Computed values

1. (11-20) Mo2V3 surface in R-3m, #166, 4.2 Å thick layer: HISS vacuum work function 4.49 eV